{"formula": "WC-type NbN", "sg": "P-6m2", "case": "dilute O solute", "xc": "r2SCAN meta-GGA", "ΔH_sol(O on N site) [eV]": -3.50, "heat of solution of oxygen on the nitrogen sublattice at the solubility limit [eV]": 0.48, "relaxation volume of O on the N site [Å3]": 0.5}
{"formula": "YMoN2", "sg": "No. 62", "case": "single oxygen impurity atom", "xc": "r2SCAN meta-GGA", "ΔH_sol(O on N site) [eV]": -4.46, "heat of solution of oxygen on the nitrogen sublattice at the solubility limit [eV]": 0.18, "relaxation volume of O on the N site [Å3]": 0.0}